DFT results

SnCSi2O8 in C2 by PBE => B_0 34 GPa
Co₂PtNiGe₈ in C2/m, no. 12, (001) plane strained biaxially by +1.6%, remaining dimensions unchanged by r²SCAN => density of states within about 0.4 eV of the Fermi energy 0.314 states/eV per atom, energy relative to the unstrained structure 6.596 meV atom⁻¹, mean biaxial stress (tension positive) 4.292 GPa
BaNi₂PAs in P4mm, no. 99, -0.8% uniaxial strain parallel to [110] by MACE-MPA-0 (machine-learned potential) => energy relative to the unstrained structure 0.327 meV atom⁻¹, applied uniaxial stress (σ > 0 for tension) -0.677 GPa
GeScSbS₄ in I-4m2, no. 119 by PET-OMat-S (machine-learned potential) (remark: without LO-TO splitting) => top zone-centre optical mode 241 1/cm
TaSiCSn in Pmm2, no. 25, P = 20 GPa by PBE => density of states within about 0.2 eV of the Fermi energy 0.429 states/eV per atom
Sr₄MgTi₃O₁₀ in I4/mmm, no. 139 by PBEsol => volume per atom 12.8 Å³/atom
Sc₄GaN₅ in R3m, no. 160 by PBEsol => crystal density 3.879 g/cm^3, mean distance to the closest neighbouring atom 2.049 Å, length of lattice vector a 3.378 Å, c-axis length 41.53 Å, mean distance between the scandium site and the 4 closest atoms 2.085 Å
Ga₆N₅P in P3m1, no. 156 by r²SCAN => volume per atom 12.6 Å³/atom
WMoO₆ in P4/n, no. 85, (001) biaxial strain, ε = +1.5% by PBE => length of lattice vector a 5.358 Å, c-axis length 8.095 Å, crystal density 5.372 g/cm^3, mean distance to the closest neighbouring atom 1.826 Å, shortest bond length from W to its first coordination sphere 1.751 Å, first-shell W bond distance (max.) 1.921 Å
GeSi₃O₈ in Pmmm, no. 47, -1.5% uniaxial strain parallel to [001] by SCAN => electron band mass 0.44 m0
Cs₂AgAlF₆ in Fm-3m, no. 225 by PBEsol => crystal density 5.292 g/cm^3, mean distance to the closest neighbouring atom 2.149 Å, length of lattice vector a 8.645 Å, mean distance between the aluminum site and the 6 closest atoms 1.837 Å [lab value: a = 8.729 Å (cubic elpasolite, high-pressure form)]
InCuOTe in Pmm2, at 2 GPa by PBEsol => density of states within about 0.2 eV of the Fermi energy 0.302 states/eV per atom, ⟨v_F⟩ 4.143 10⁵ m/s
HfTaNbSi₆ in P2, no. 3 by PBEsol => density of states within about 0.2 eV of the Fermi energy 0.220 states/eV per atom
AgAuRe₂O₈ in I-4, no. 82 by PBE => electron band mass 0.83 m0
In2AlP2As in P3m1 by GW (G₀W₀@PBE) => theoretical minimum direct energy gap 0.899 eV
Cd₃Sc₂O₆ in R3m, no. 160 by PBEsol => electron band mass 0.26 m0